- stannite Cu<sub>2</sub>ZnGeSe<sub>4</sub> (space group I-42m): GGA-PBEsol density of states within about 0.4 eV of the Fermi level 0.124 states/eV per atom, highest zone-centre vibration of the computed cell 270.4 cm⁻¹
- Ba1 Ga2 Pd2 Y1 (space group P-3m1): optB88-vdW volume 23.4 Å³/atom
- Ba3 Cl1 I2 P3 Sr3 (space group Cm): r²SCAN (remark: doubtful) hole mass (harmonic mean over directions) 2.832 m_e
- Cu1 Ir2 Zn3 (space group Cmmm): PET-OMAD-S (machine-learned potential) energy of formation -0.19 eV/atom